Ti$_2$Cu in #139 was studied in r²SCAN, where its lowest optical-branch frequency at the BZ center (negative for an imaginary mode) equals 165.4 cm^-1, its phonon resistivity ρ$_{ph}$ perpendicular to c at T = 300 K equals 25.04 uOhm cm, its c-axis electron-phonon resistivity at 300 K equals 28.08 uOhm cm, its EPC constant λ equals 0.295 and its mean free path of electrons at 300 K equals 7.405 nm. LiBa$_2$CuAs$_2$ in #187 was studied in GGA-PBEsol, where its lowest optical-branch frequency at the BZ center (negative for an imaginary mode) equals 66.88 cm^-1.